## Ba3S2Te [P-3m1, trigonal]
PBEsol+D3(BJ) results
effective mass of electrons: 0.37 m₀